DFT results

1. α-cristobalite SiO$_{2}$(101) slab with single (Q3) silanols at a coverage of 4.9 nm⁻², C atom (in C4H12NOSi; bonded to N and 3 C) of the adsorbed product of the step O-SiH2(NHtBu)* + OH → O-SiH(NHtBu)(OH)* + H (earlier: SiH2(NHtBu)2 binds at O-H and loses NHtBu as tBuNH2), adsorbate coverage of 0.61 per nm²: r2SCAN ΔSCF on r2SCAN+rVV10 geometries (remark: not checked against measurements; the product may have lower forms) core-level C 1s binding-energy shift (relative to C bonded to N and 3 C in gaseous SiH2(NHtBu)2) 0.21 eV, initial-state part of the C 1s shift (relative to C bonded to N and 3 C in gaseous SiH2(NHtBu)2) 0.72 eV, final-state (screening) part of the C 1s shift (relative to C bonded to N and 3 C in gaseous SiH2(NHtBu)2) -0.51 eV
2. bare Ir(111), C atom (bonded to 3 H and C; one of 3 alike) of intact adsorbed tBuNH2, coverage 0.98 per nm²: PBEsol ΔSCF on r2SCAN+rVV10 geometries (remark: not checked against measurements) core-level C 1s binding-energy shift (relative to C bonded to 3 H and C in gaseous tBuNH2, after adding the adsorbate-free surface's work function) -0.46 eV
3. hydroxylated m-ZrO$_{2}$($\bar{1}$11) at a bridging OH coverage of 4.5 nm⁻², C atom (bonded to 3 C and Hf; one of 2 alike) of intact adsorbed Hf(MeCp)2Me(OMe), adsorbate coverage of 0.75 per nm²: PBEsol ΔSCF on r2SCAN+rVV10 geometries (remark: not checked against measurements) core-level C 1s binding-energy shift (relative to C bonded to 3 C and Hf in gaseous Hf(MeCp)2Me(OMe)) -0.66 eV
4. amine-functionalized monoclinic HfO$_{2}$(001) bearing 3.8 bridging NH$_{2}$ and 3.8 bridging OH groups per square nanometer, C atom (in CO2; bonded to 2 O, and to N of the surface) of reacted CO2 (turned into CH2NO2 (with NH2 from the slab, on Hf)), adsorbate coverage of 0.95 per nm²: PBEsol ΔSCF on r2SCAN+rVV10 geometries (remark: not checked against measurements; the surface is metastable, as it has a lower form; other products may be lower; less sure, as electrons probably drifted into a level that the hole pulls down) ΔBE(C 1s) vs. gas-phase CO$_{2}$ (reference C bonded to 2 O) -3.36 eV
5. hydroxylated wurtzite ZnO(10$\bar{1}$0) bearing terminal OH, bridging OH and H$_{2}$O at 3.0, 3.0 and 3.0 per nm² respectively, C atom (in C9H24HfN3; bonded to 3 H and N; 1.7 Å above the adsorbate-free surface's top heavy atom; one of 2 alike) of the adsorbed product of the step O-H* + Hf(NEtMe)4 → O-Hf(NEtMe)3* + HNEtMe, adsorbate coverage of 0.75 per nm²: HSE06 ΔSCF on r2SCAN+rVV10 geometries (remark: not checked against measurements; the product may have lower forms) C 1s CLS referenced to C bonded to 3 H and N in free Hf(NMeEt)4, average of 4 like atoms -1.18 eV
6. hydroxylated alpha-phase Al$_{2}$O$_{3}$ (0001) with 15.3 × 10¹⁴ bridging OH groups per cm², C atom (in C7H11NZr; bonded to H, 2 C and Zr; one of 5 alike) of the adsorbed product of the step O-H* + O-Zr(C5H5)(NMe2)2* → (O)2Zr(C5H5)(NMe2)* + HNMe2 (earlier: ZrCp(NMe2)3 binds at O-H and loses NMe2 as HNMe2), adsorbate coverage of 0.73 per nm²: PBEsol ΔSCF on r2SCAN+rVV10 geometries (remark: not checked against measurements; the product may have lower forms) carbon 1s core-level binding-energy shift relative to carbon bonded to H, 2 carbon and Zr in gaseous cyclopentadienyltris(dimethylamino)zirconium -1.38 eV
7. clean (0001) surface of ruthenium, C atom (in C9H15Pt; bonded to H, 2 C and Pt, and to Ru of the surface; C-C 1.46 to 1.48 Å, C-Pt 2.41 Å, C-surface Ru 2.32 Å; one of 2 alike) of the adsorbed product of the step Pt(MeCp)Me3 → C9H15Pt* + H* (Pt(MeCp)Me3 dissociates at a C-H bond of the ring's methyl), adsorbate coverage of 0.99 per nm²: r2SCAN ΔSCF on r2SCAN+rVV10 geometries (remark: not checked against measurements; the product may have lower forms) core-level C 1s binding-energy shift (relative to C bonded to H, 2 C and Pt in gaseous Pt(MeCp)Me3, C-C 1.43 Å, C-Pt 2.33 Å, after adding the adsorbate-free surface's work function) 0.05 eV, initial-state part of the C 1s shift (relative to C bonded to H, 2 C and Pt in gaseous Pt(MeCp)Me3, C-C 1.43 Å, C-Pt 2.33 Å, after adding the adsorbate-free surface's work function) 2.43 eV, final-state (screening) part of the C 1s shift (relative to C bonded to H, 2 C and Pt in gaseous Pt(MeCp)Me3, C-C 1.43 Å, C-Pt 2.33 Å, after adding the adsorbate-free surface's work function) -2.38 eV